## a 6-layer stack of BN in Ab Bc Ca Bc Ca Bc stacking, sites lettered from the bottom, anions in capitals
rev-vdW-DF2 with spin-orbit coupling results
remark: not checked against measurements
electrostatic potential offset of layer 2 relative to layer 1 (averaged over each layer's atoms, layers labelled from the bottom): 163.0 mV
electrostatic potential offset of layer 3 relative to layer 2 (averaged over each layer's atoms, layers labelled from the bottom): 137.3 mV
electrostatic potential offset of layer 4 relative to layer 3 (averaged over each layer's atoms, layers labelled from the bottom): -130.7 mV
electrostatic potential offset of layer 5 relative to layer 4 (averaged over each layer's atoms, layers labelled from the bottom): 128.8 mV
electrostatic potential offset of layer 6 relative to layer 5 (averaged over each layer's atoms, layers labelled from the bottom): -157.2 mV